DFT (PBEsol) run on CdZnO2 [I41/amd], on the lattice of MgZnO2 finished: calculated electronic band gap = 0.17 eV
DFT (PBE) run on Pb3Si3N8 [Pm], on the lattice of Ge3Si3N8 finished: calculated electronic band gap = 0.63 eV
HSE06 hybrid DFT run on TaTeSe, sheet, on the lattice of MoTeSe finished: calculated electronic band gap = 0.00 eV
HSE06 hybrid DFT run on CdSnO2 [P4mm, No. 99] finished: calculated electronic band gap = 1.29 eV
r2SCAN+rVV10 run on TaPt3S6Te2 [P-6m2, No. 187] finished: calculated electronic band gap = 0.00 eV
HSE06 hybrid DFT run on tungsten(IV) sulfide [P6_3/mmc, No. 194], +2% isotropic strain within the (0001) plane finished: calculated electronic band gap = 1.26 eV [measured: unstrained WS2 (P63/mmc): band gap = 1.4 eV (indirect, bulk)]
r2SCAN meta-GGA run on InAlS3 [Cm, No. 8] finished: calculated electronic band gap = 1.97 eV
DFT (PBEsol) run on ScInAlN3 [I4mm, No. 107], -1% [110] uniaxial strain finished: calculated electronic band gap = 0.70 eV
vdW-DF-cx run on AuCd3 [Pm-3m, No. 221] finished: calculated electronic band gap = 0.00 eV
RPBE run on CoPdGe2Si2 [R-3m] finished: calculated electronic band gap = 0.00 eV
HSE06 hybrid DFT run on HfZrS4 [I-4m2, No. 119] finished: calculated electronic band gap = 1.04 eV
r2SCAN meta-GGA run on Mo4SSe4Te3 [Pm, No. 6] finished: calculated electronic band gap = 0.75 eV
DFT (PBE) run on Bi2S3, sheet, on the lattice of Bi2Se3 finished: calculated electronic band gap = 0.83 eV
GW (G₀W₀@PBE) run on Sc2InGaO6 [R3, No. 146], +1.5% isotropic strain within the (0001) plane finished: calculated electronic band gap = 4.27 eV
HSE06@PBE run on W4Se7Te [P3m1, No. 156], under biaxial strain of +3% in the (0001) plane, other dimensions fixed finished: calculated electronic band gap = 0.94 eV
HSEsol run on NbW2ReSe8 [Pmm2, No. 25], with the lattice vectors of NbW2ReS8 finished: calculated electronic band gap = 0.87 eV